With r²SCAN+rVV10//rev-vdW-DF2, we obtain for SiH2I2* → SiHI2* + H* on the Si-terminated NbSi2(10-12) surface (remark: the same calculation in rev-vdW-DF2 missed its lab check; the barrier may be far too high, as the top wasn't joined to the reactant; it probably has a faster way to split; no saddle, as the path falls straight to the products; further bonds break past the saddle) an apparent activation energy along the proposed path, relative to the reactant in the gas phase of -1.13 eV.